formula; space group; case; theory; remark; result
orthorhombic ordered Ge0.3Si0.7; Imm2, no. 44; -1.5% (001) biaxial strain; GFN1-xTB (tight binding); doubtful: the gap is so narrow that the bands may be inverted; directionally averaged hole effective mass (harmonic mean) 0.227 m0
Sc3In2N5; R-3m; -; PBEsol; -; directionally averaged hole effective mass (harmonic mean) 0.400 m0
tetragonal Li2SrNb2O7; I4/mmm, no. 139; uniaxial strain ∥ [001]: +1.5%; LDA; -; directionally averaged hole effective mass (harmonic mean) 1.691 m0
GeSe; -; 2D form; rev-vdW-DF2; -; directionally averaged hole effective mass (harmonic mean) 0.205 m0
MoSeTe; Pm; -; r²SCAN; -; directionally averaged hole effective mass (harmonic mean) 1.515 m0
tetragonal HfZrTi2O8; P422, no. 89; -4.5% uniaxial deformation along [110], cell otherwise fixed; r²SCAN; doubtful; directionally averaged hole effective mass (harmonic mean) 1.929 m0
tetragonal ordered Ge0.2Si0.8C; I-4m2, no. 119; -; PBEsol; doubtful; directionally averaged hole effective mass (harmonic mean) 0.466 m0
monoclinic ordered Mg0.6Zn0.4O; C2/m, no. 12; uniaxial strain ∥ [001]: +3%; PBEsol; doubtful; directionally averaged hole effective mass (harmonic mean) 0.982 m0
trigonal Cd4GeSiO8; P3m1, no. 156; -; AM05; -; directionally averaged hole effective mass (harmonic mean) 1.426 m0
cubic Pb2SnTiO6; Fm-3m, no. 225; pressure: 1.5 GPa; PBEsol; -; directionally averaged hole effective mass (harmonic mean) 0.536 m0
monoclinic Mg5ZnO6; C2/m, no. 12; +2.4% (001) biaxial strain; PBE+D3; doubtful; directionally averaged hole effective mass (harmonic mean) 2.117 m0
tetragonal ordered CuCl0.5I0.5; P4mm, no. 99; -; PBE+D3(BJ); -; "directionally averaged hole effective mass (harmonic mean) 0.653 m0; arithmetic mean of the Voigt and Reuss shear moduli 10.41 GPa; isotropic Young's modulus in the Voigt–Reuss–Hill (VRH) scheme 27.44 GPa; elastic stiffness c11 61.02 GPa; elastic stiffness c12 13.46 GPa"
orthorhombic CsSnClI2; Pmmm, no. 47; -; RPBE+D3; -; directionally averaged hole effective mass (harmonic mean) 0.329 m0
monoclinic ZnCdW2O8; P2, no. 3; uniaxial strain ∥ [100]: -1.6%; r²SCAN; doubtful; directionally averaged hole effective mass (harmonic mean) 1.113 m0
monoclinic In2B3N3P2; Cm, no. 8; -; r²SCAN; doubtful; directionally averaged hole effective mass (harmonic mean) 0.651 m0
SrPbF4; R-3m; +2% biaxial strain in the (0001) plane, other dimensions held; PBE; doubtful; directionally averaged hole effective mass (harmonic mean) 6.401 m0